Calculations on a free-standing (101) film of 5 cation layers cut from tetragonal (P42/nmc) Hf0.5Zr0.5O2 (indexed on a 3.6 × 3.6 × 5.2 Å cell, Hf and Zr in alternate planes, with 3 HCl taken up on each face per 45 Å² cell) with r2SCAN+rVV10 (remark: not checked against measurements; it may have no barrier to the lower form; sensitive to the arrangement of H; only metastable) yield an average metal–oxygen bond distance for O bonded to 2 cations on the side with the lower vacuum level of 2.00 Å and an average QTAIM atomic charge of O coordinated to 2 cations at the surface with the lower vacuum level of -1.31 e.